Calculated properties

InAu2ZnAl (space group P3m1) by PBEsol+D3(BJ) → formation energy per atom -0.20 eV atom⁻¹